Calculations on the reaction Ru(PhEt)(chd)* → Ru(cyclo[CH2CHCHCHCHCH])(PhEt)* + H* on Ru(0001) precovered with 0.6 PhEt per nm² (1.59 nm² cell, PhEt: ethylbenzene, chd: 1,3-cyclohexadiene) with r²SCAN+rVV10//rev-vdW-DF2 (remark: the same calculation in rev-vdW-DF2 missed its lab check on clean surfaces' barriers) yield a forward activation barrier from the adsorbed reactant of 1.18 eV and a transition-state energy relative to that on the clean surface, both referenced to the gas phase of 0.15 eV.